DFT results

- Ti$_4$Ir$_2$Ru [P-1]: HSE (remark: doubtful: it includes the strain energy of another functional's geometry) E$_{mix}$ (ref. Ti$_4$Ir$_3$ and Ti$_4$Ru$_3$, both R-3) -61.37 meV atom⁻¹